Simulation summary

Ge on Ga's site with added H near the interface of Si3N4 on the polar faces of GaN, 3.2 Å into the GaN from interface 1, the Ga face, (0001), of GaN against Si3N4 by HISS (remark: one site in one model; a metastable level in HSE06; the passivant doesn't stay bonded at the defect; its depth differs with its charge; the same calculation in HSE06 missed its lab check) => thermodynamic charge transition level ε(+2/+1) referenced to the GaN valence band maximum 2.98 eV, thermodynamic charge transition level ε(+1/0) referenced to the GaN valence band maximum 3.15 eV
O_i near the SiO2/GaN interface, both polar faces of GaN, 0.8 Å into the amorphous SiO2 from interface 1, the Ga face, (0001), of GaN against SiO2, bonded to 2 Ga + 1 Si at charge +1, bonded to 1 Ga + 1 Si at charge -2 by hybrid DFT (HSE06) (remark: one site in one model; a metastable level; the defect moves or rebonds away from this site; this method missed its lab check) => thermodynamic charge transition level ε(0/-1) referenced to the GaN valence band maximum 2.19 eV, depth of the (0/-1) level below the GaN conduction band minimum 1.02 eV, (0/-1) charge transition level above the a-SiO2 VBM 3.23 eV, depth of the (0/-1) defect level below the conduction band edge of amorphous SiO2 4.24 eV, thermodynamic charge transition level ε(-1/-2) referenced to the GaN valence band maximum 1.92 eV, depth of the (-1/-2) level below the GaN conduction band minimum 1.29 eV
an O vacancy with added H near the interface of Al2SiO5 on GaN(0001), 0.8 Å into the amorphous Al2SiO5 from interface 1, the Ga face, (0001), of GaN against Al2SiO5 by DFT (r2SCAN) (remark: one site in one model; the passivant doesn't stay bonded at the defect; the same calculation in HSE06 missed its lab check) => thermodynamic charge transition level ε(+3/+1) referenced to the GaN valence band maximum 1.24 eV
oxygen vacancy near the interface of (0001)-oriented GaN with HfO2, a-HfO2/GaN(0001) Ga-face, interface 1, 0.8 Å into the a-HfO2, site bonded to 1 Ga and 2 Hf by HISS (remark: one site in one model; a metastable level in HSE06; includes a wider rearrangement of the stack; not converged with the cell's size; the same calculation in HSE06 missed its lab check) => thermodynamic charge transition level ε(+1/0) referenced to the GaN valence band maximum 2.44 eV
N vacancy complexed with F near the interface of coherently strained Al0.25Ga0.75N on GaN(0001), 1.6 Å into the Al0.25Ga0.75N from interface 2, the N face, (000-1), of GaN against Al0.25Ga0.75N by DFT (r2SCAN) (remark: one site in one model; a metastable level in HSE06; the same calculation in HSE06 missed its lab check) => thermodynamic charge transition level ε(+2/+1) referenced to the GaN valence band maximum 2.16 eV, thermodynamic charge transition level ε(+1/0) referenced to the GaN valence band maximum 1.77 eV
oxygen vacancy with an added sulfur atom near the interface of Al2O3 deposited on GaN(0001), 0.8 Å inside the a-Al2O3 layer, measured from interface 1 with the Ga-face (0001) of GaN by DFT (r2SCAN) (remark: one site in one model; one charge is only metastable; the same calculation in HSE06 missed its lab check) => thermodynamic charge transition level ε(+1/0) referenced to the GaN valence band maximum -0.35 eV